## OH- and NH-terminated β-Si₃N₄(0001) (6.0 OH/nm², 6.0 NH/nm²), reaction O-H* + Ru(EtCp)2 → O-Ru(EtCp)* + EtCpH (Ru(EtCp)2 = bis(ethylcyclopentadienyl)ruthenium) at a full inhibitor layer of bis(dimethylamino)dimethylsilane (bound by SiMe2(NMe2)2 + H* → SiC4H12N* + C2H7N; 2.0 per nm²), less one molecule per cell,, supercell area 1.50 nm², p_gas = 10 Pa
transition-state theory on r²SCAN+rVV10 results
remark: not checked against measurements; from a constrained structure, not a true saddle; the slab has a lower form; with estimated vibrations
log10 of the net rate per site in s⁻¹ at 150 °C, ignoring competing reactions: -17.2
log10 of the net rate per site in s⁻¹ at 250 °C, ignoring competing reactions: -12.9
log10 of the net rate per site in s⁻¹ at 350 °C, ignoring competing reactions: -10.0

## the reaction cyclo[C(CHCH2)CHCHCHCH]* → cyclo[C(CCH2)CHCHCHCH]* + H* on Ni-terminated δ-Ni2Si(100) (axes b < a < c)
r²SCAN+rVV10//rev-vdW-DF2 results
remark: not checked against measurements
ΔE_rxn (species adsorbed separately): 0.88 eV